Calculated properties

Crystal  System  Theory  Remark  Result
isolated system of one neutral iron atom and one neutral osmium atom  lowest state found, referenced to the free atoms  scalar-relativistic r2SCAN  not checked against measurements; lacks spin-orbit coupling, which matters here  interatomic potential at 1 Å 131.6 eV; interatomic potential at 1.1 Å 76.83 eV; interatomic potential at 1.2 Å 43.77 eV; interatomic potential at 1.3 Å 24.14 eV; interatomic potential at 1.4 Å 12.67 eV; interatomic potential at 1.5 Å 6.092 eV
isolated system of one neutral manganese atom and one neutral osmium atom  lowest state found, referenced to the free atoms  scalar-relativistic LDA  not checked against measurements; lacks spin-orbit coupling, which matters here  interatomic potential at 1.6 Å -1.209 eV; interatomic potential at 1.8 Å -3.789 eV; interatomic potential at 2 Å -3.735 eV
isolated system of one neutral zinc atom and one neutral antimony atom  lowest state found, referenced to the free atoms  scalar-relativistic PBE0  not checked against measurements  interatomic potential at 0.7 Å 716.5 eV; interatomic potential at 0.8 Å 441.4 eV; interatomic potential at 0.9 Å 273.6 eV; interatomic potential at 1 Å 168.4 eV; interatomic potential at 1.1 Å 105.0 eV; interatomic potential at 1.2 Å 66.76 eV
isolated system of one neutral fluorine atom and one neutral tungsten atom  lowest state found, referenced to the free atoms  scalar-relativistic PBE0  not checked against measurements  interatomic potential at 0.5 Å 966.7 eV; interatomic potential at 0.6 Å 523.2 eV; interatomic potential at 0.7 Å 288.9 eV
an isolated pair of neutral Fe and Ag atoms  lowest electronic state found, relative to the separate atoms  scalar-relativistic Hartree-Fock  not checked against measurements  interatomic potential at 2.2 Å 0.744 eV
isolated system of one neutral germanium atom and one neutral technetium atom  lowest state found, referenced to the free atoms  scalar-relativistic PBE0  not checked against measurements  interatomic potential at 0.3 Å 8668.4 eV; interatomic potential at 0.35 Å 5815.0 eV; interatomic potential at 0.4 Å 4027.3 eV; interatomic potential at 0.45 Å 2902.8 eV; interatomic potential at 0.5 Å 2122.4 eV; interatomic potential at 0.6 Å 1111.8 eV
isolated system of one neutral carbon atom and one neutral hafnium atom  lowest state found, referenced to the free atoms  scalar-relativistic CCSD(T)  not checked against measurements  interatomic potential at 0.6 Å 365.5 eV; interatomic potential at 0.7 Å 209.4 eV
isolated system of one neutral cobalt atom and one neutral lanthanum atom  lowest state found, referenced to the free atoms  scalar-relativistic CCSD(T)  not checked against measurements  interatomic potential at 0.45 Å 3046.9 eV; interatomic potential at 0.5 Å 2168.6 eV; interatomic potential at 0.6 Å 1178.9 eV; interatomic potential at 0.7 Å 684.6 eV; interatomic potential at 0.8 Å 401.6 eV; interatomic potential at 0.9 Å 233.8 eV
an isolated pair of neutral Cr and Ag atoms  lowest electronic state found, relative to the separate atoms  scalar-relativistic MP2  not checked against measurements  interatomic potential at 2.4 Å -1.195 eV
isolated system of one neutral fluorine atom and one neutral platinum atom  lowest state found, referenced to the free atoms  scalar-relativistic Hartree-Fock  not checked against measurements  interatomic potential at 0.6 Å 566.9 eV; interatomic potential at 0.7 Å 319.0 eV
an isolated pair of neutral Na and Ni atoms  lowest electronic state found, relative to the separate atoms  scalar-relativistic ωB97M-V  not checked against measurements  interatomic potential at 0.15 Å 10418.5 eV; interatomic potential at 0.2 Å 5933.4 eV; interatomic potential at 0.25 Å 3756.0 eV; interatomic potential at 0.3 Å 2512.2 eV; interatomic potential at 0.35 Å 1685.4 eV; interatomic potential at 0.4 Å 1160.5 eV
isolated system of one neutral scandium atom and one neutral rubidium atom  lowest state found, referenced to the free atoms  scalar-relativistic r2SCAN  not checked against measurements  interatomic potential at 2 Å 3.753 eV; interatomic potential at 2.2 Å 1.818 eV; interatomic potential at 2.4 Å 0.824 eV; interatomic potential at 2.6 Å 0.264 eV; interatomic potential at 2.8 Å -0.071 eV; interatomic potential at 3 Å -0.263 eV
isolated system of one neutral molybdenum atom and one neutral osmium atom  lowest state found, referenced to the free atoms  scalar-relativistic r2SCAN  not checked against measurements  interatomic potential at 0.35 Å 10659.8 eV; interatomic potential at 0.4 Å 7309.5 eV; interatomic potential at 0.45 Å 5098.7 eV; interatomic potential at 0.5 Å 3597.2 eV; interatomic potential at 0.6 Å 1924.1 eV; interatomic potential at 0.7 Å 1103.2 eV
an isolated pair of neutral Sr and Os atoms  lowest electronic state found, relative to the separate atoms  scalar-relativistic r2SCAN  not checked against measurements  interatomic potential at 0.8 Å 607.5 eV; interatomic potential at 0.9 Å 369.2 eV; interatomic potential at 1 Å 226.0 eV
isolated system of one neutral krypton atom and one neutral lanthanum atom  lowest state found, referenced to the free atoms  scalar-relativistic LDA  not checked against measurements  interatomic potential at 2.4 Å 1.257 eV; interatomic potential at 2.6 Å 0.404 eV; interatomic potential at 2.8 Å 0.051 eV; interatomic potential at 3 Å -0.071 eV; interatomic potential at 3.25 Å -0.098 eV; interatomic potential at 3.5 Å -0.089 eV
isolated system of one neutral lithium atom and one neutral silver atom  lowest state found, referenced to the free atoms  scalar-relativistic LDA  not checked against measurements  interatomic potential at 0.8 Å 66.84 eV; interatomic potential at 0.9 Å 41.36 eV; interatomic potential at 1 Å 25.49 eV; interatomic potential at 1.1 Å 15.63 eV; interatomic potential at 1.2 Å 9.464 eV; interatomic potential at 1.3 Å 5.532 eV